DFT results

According to transition-state theory on rev-vdW-DF2//r²SCAN+rVV10, tricarbonyl(1,3-cyclohexadiene)ruthenium adsorbed on a full inhibitor layer of ethanol (bound by EtOH → C2H5O* + ½ H2; 6.7 per nm²), less one molecule per cell, on bare TiN(100) (1.78 nm² cell) (remark: not checked against measurements; with estimated vibrations) has a log10 of the molecular desorption rate constant in s⁻¹ at 150 °C of 12.8.